| Formula | Symmetry | Functional | Remark | Mean atomic volume [Å³/atom] |
|---|---|---|---|---|
| SmTlSe2 | No. 166 | DFT-PBEsol | - | 28.8 |
| TaIrNi4 | No. 216 | SevenNet-l3i5 (machine-learned potential) | - | 12.2 |
| RuAl2 | No. 139 | DFT-PBEsol | - | 13.7 |
| Pb8Se3S5 | No. 10 | DFT-PBEsol | - | 26.7 |
| molybdenum dinitride | No. 187 | PET-OMat-S (machine-learned potential) | - | 9.6 |
| hexagonal Pd2Ge | No. 189 | DFT-PBEsol | - | 14.7 |
| Cu2SnSiF12 | No. 2 | DFT-PBEsol | doubtful | 12.2 |
| carbon nitride imide (HC2N3) | - | DFT-r2SCAN | - | 5.8 |